r2SCAN predicts that a neutral Se monovacancy (V(Se)) (site 4 of 4) in Ta2NbMoSe8 (space group Imm2) (supercell size: 24 atoms) has a density of states N(E) averaged over approximately EF ± 0.4 eV of 0.441 states/eV per atom.
r2SCAN+rVV10 gives 6R-TaS2 (space group R3m) a density of states N(E) averaged over approximately EF ± 0.4 eV of 0.502 states/eV per atom.
HISS gives a (110)-oriented MgTl2Cl4 surface (space group C2/m) (10.8 Å slab) an electron affinity (EA) of 2.23 eV.
HISS gives a (100)-oriented SrAg2Al2 surface (space group I4/mmm) (4.3 Å slab) (remark: doubtful: it includes the strain energy of another functional's geometry) a surface formation energy of 0.89 J m⁻².
SevenNet-0 (machine-learned potential) predicts that a (010)-oriented CdHgSe2 surface (space group Cm) (6.5 Å slab) has a surface formation energy of 0.21 J m⁻².
HISS predicts that a (010)-oriented LiO3 surface (space group Imm2) (5.0 Å slab) (remark: doubtful: it includes the strain energy of another functional's geometry) has a surface formation energy of 0.39 J m⁻².
HSE06 predicts that a neutral Sb monovacancy (V(Sb)) in La5Ir2Sb (space group Fmmm) (supercell size: 32 atoms) has a density of states N(E) averaged over approximately EF ± 0.4 eV of 0.739 states/eV per atom.
r2SCAN gives SrCaTi2F12 (space group R-3m) (remark: doubtful) a hole effective mass (harmonic mean over directions) of 3.119 mₑ.
r2SCAN predicts that Nb3CN2 (space group Cmc2_1) has a density of states N(E) averaged over approximately EF ± 0.4 eV of 0.336 states/eV per atom.
HSE06 gives BaSr2SnN (space group P2/m) a density of states N(E) averaged over approximately EF ± 0.4 eV of 0.829 states/eV per atom.
vdW-DF-cx gives Pt7Al (space group Fm-3m) a density of states N(E) averaged over approximately EF ± 0.4 eV of 0.990 states/eV per atom.
HSE06 gives a (100)-oriented VO2 surface (space group Cmcm) (8.4 Å slab) an IP of 6.48 eV.